Calculated properties

Calculations on S substituting for Si at the (211) twin boundary in C11b MoSi<sub>2</sub> (substituting on the most open Si site, one solute atom per 0.85 nm²) with r²SCAN (remark: not checked against measurements) yield a segregation energy from a substitutional site in bulk MoSi2 (negative if bound) of -0.74 eV. With r²SCAN, we obtain for S_Si at the metastable coincidence interface of tetragonal MoSi<sub>2</sub>(110) with O-terminated α-quartz SiO<sub>2</sub>(0001) (substituting on the most open Si site, one solute atom per 1.59 nm², matched at 9:7 surface cells, rotated by 19°, SiO2 strained by 4.4% and 4%) (remark: not checked against measurements; an idealized interface, with no sites tried inside the SiO2; the partner has distorted; the clean interface may be only metastable; the host has moments that may be an artifact) a segregation energy from a substitutional site in bulk MoSi2 (negative if bound) of -2.49 eV. With r²SCAN, we obtain for Ti-substituted Si site at the tetragonal MoSi<sub>2</sub>(110)–β-Si<sub>3</sub>N<sub>4</sub>(0001) coincidence-lattice interface (substituting on the most compressed Si site, one solute atom per 0.53 nm², matched at 3:1 surface cells, rotated by 29.9°, Si3N4 strained by 3.1% and 2.8%) (remark: not checked against measurements; an idealized interface, with no sites tried inside the Si3N4) a segregation energy from a substitutional site in bulk MoSi2 (negative if bound) of -1.65 eV. Calculations on S substituting for Si at the tetragonal MoSi<sub>2</sub>(110)/Ta-terminated WC-type TaN(0001) coincidence interface (one solute atom per 0.71 nm², matched at 4:9 surface cells, rotated by 0.1°, TaN strained by 2.8% and 2.5%) with r²SCAN (remark: not checked against measurements; an idealized interface, with no sites tried inside the TaN) yield a segregation energy from a substitutional site in bulk MoSi2 (negative if bound) (most stable site) of -0.94 eV.